{"compound": "Zn4Te3S", "space_group": "P-43m", "method": "MACE-MPA-0 (machine-learned potential)", "E_mix (ref. ZnTe and ZnS, both F-43m) [meV/atom]": 38.25}
{"compound": "Zn2TeS", "space_group": "P-4m2", "method": "PBE", "E_mix (ref. ZnTe and ZnS, both F-43m) [meV/atom]": 63.13}